DFT results

Crystal & Case & Theory & Remark & Total intrinsic atomic orbital (IAO) charge on the outer waters [e] \\
\hline
[MoCl(OH)3(H2O)2]⁻(aq) & octahedral, S = 3/2 & ωB97M-V/SMD//B3LYP-D4 with 12 explicit outer waters & - & -0.39 \\
[Fe(C2F3O2)(H2O)5]2+ in water & octahedral, sextet, ligand bound by 1 carboxyl O; ligand, in any protonation state: trifluoroacetate & ωB97M-V/SMD//B3LYP-D4 with 12 explicit outer waters & - & 0.70 \\
aqueous species In(SO4)(H2O)5⁺ & octahedral, singlet, ligand bound by 1 sulfuryl O; ligand, in any protonation state: sulfate & ωB97M-V/SMD//B3LYP-D4 with 12 explicit outer waters & - & 0.55 \\
uncharged aqueous species [Cu(CH2N5)(OH)(H2O)3] & square pyramidal, doublet, ligand bound by 1 ring N; ligand, in any protonation state: 5-aminotetrazolate & ωB97M-V/SMD//B3LYP-D4 with 12 explicit outer waters & - & -0.10 \\
uncharged aqueous species [MgCl(OH)(H2O)4] & geometry: octahedral, multiplicity: 1 & ωB97M-V/SMD//B3LYP-D4 with 12 explicit outer waters & - & -0.05 \\
aqueous [Pd(C3H4N2)(H2O)3]²⁺ & square planar, singlet, ligand bound by 1 ring N, protonated at ring N; ligand, in any protonation state: imidazole & ωB97M-V/SMD//B3LYP-D4 with 12 explicit outer waters & a structure keeps a stray imaginary mode & 0.63 \\
uncharged aqueous species [SnCl(OH)3(H2O)2] & geometry: octahedral, multiplicity: 1 & ωB97M-V/SMD//B3LYP-D4 with 12 explicit outer waters & - & 0.00 \\
aqueous [Pb(C3H4N2)(H2O)3]²⁺ & seesaw, singlet, ligand bound by 1 ring N, protonated at ring N; ligand, in any protonation state: imidazole & ωB97M-V/SMD//B3LYP-D4 with 12 explicit outer waters & - & 0.45 \\
uncharged aqueous species [Ta(NO3)(OH)4(H2O)] & octahedral, singlet, ligand bound by 1 O; ligand, in any protonation state: nitrate & ωB97M-V/SMD//B3LYP-D4 with 12 explicit outer waters & - & 0.16 \\
[CrO2(O2)(OH)]⁻(aq) & roughly trigonal bipyramidal, singlet, ligand bound by 2 O; ligand, in any protonation state: peroxide & ωB97M-V/SMD//B3LYP-D4 with 12 explicit outer waters & - & -0.13 \\
[SnCl(H2O)5]³⁺(aq) & geometry: octahedral, multiplicity: 1 & ωB97M-V/SMD//B3LYP-D4 with 12 explicit outer waters & - & 1.08 \\
uncharged aqueous species [Si(C2HO4)(OH)3(H2O)] & trigonal bipyramidal, singlet, ligand bound by 1 carboxyl O, protonated at carboxyl O; ligand, in any protonation state: oxalate & ωB97M-V/SMD//B3LYP-D4 with 12 explicit outer waters & - & 0.21 \\
[Co(C3H4N2)(H2O)5]³⁺(aq) & octahedral, quintet, ligand bound by 1 ring N, protonated at ring N; ligand, in any protonation state: imidazole & ωB97M-V/SMD//B3LYP-D4 with 12 explicit outer waters & a ligand is largely a radical, so the oxidation state is only formal; a species may have a lower form & 0.70 \\
aqueous [Y(C2H3O2)(H2O)6]²⁺ & dodecahedral, singlet, ligand bound by 2 carboxyl O; ligand, in any protonation state: acetate & ωB97M-V/SMD//B3LYP-D4 with 12 explicit outer waters & - & 0.60 \\
aqueous species Cd(H3SiO4)(H2O)5⁺ & octahedral, singlet, ligand bound by 1 O, protonated at O ×3; ligand, in any protonation state: silicate & ωB97M-V/SMD//B3LYP-D4 with 12 explicit outer waters & - & 0.36 \\
uncharged aqueous species [Co(CH2N5)2(H2O)4] & octahedral, quartet, ligand bound by 2 ring N; ligand, in any protonation state: 5-aminotetrazolate & ωB97M-V/SMD//B3LYP-D4 with 12 explicit outer waters & - & -0.08 \\